formula & symmetry & system & theory & remark & result \\
\hline
CdIn2Sn2Se2S6 & Imm2 & interstitial Ag & r2SCAN+rVV10 & - & ΔV on adding one Ag atom 19.4 Å^3; Δμ_tot of the cell upon incorporation of a single Ag atom 0.00 Bohr magnetons \\
PbGaF7 & P21 & interstitial Ag & DFT (r2SCAN) & - & ΔV on adding one Ag atom 23.2 Å^3; Δμ_tot of the cell upon incorporation of a single Ag atom 0.00 Bohr magnetons \\
monoclinic SnCd30Se22S10 & Cm, No. 8 & interstitial Ag atom (Ag_i) & r2SCAN+rVV10 & - & ΔV on adding one Ag atom 31.1 Å^3; Δμ_tot of the cell upon incorporation of a single Ag atom 0.87 Bohr magnetons \\
tetragonal VNa3Se4 & I-42d, No. 122 & interstitial Ag atom (Ag_i) & r2SCAN+rVV10 & - & ΔV on adding one Ag atom 22.3 Å^3; Δμ_tot of the cell upon incorporation of a single Ag atom 1 Bohr magnetons \\
tetragonal In4Se3S3 & I41md, No. 109 & interstitial Ag atom (Ag_i) & r2SCAN+rVV10 & - & ΔV on adding one Ag atom 2.9 Å^3; Δμ_tot of the cell upon incorporation of a single Ag atom 0.00 Bohr magnetons \\
tetragonal VLi3Se4 & I-42m, No. 121 & interstitial Ag atom (Ag_i) & r2SCAN+rVV10 & with one Li atom pushed out of its site & ΔV on adding one Ag atom 14.4 Å^3 \\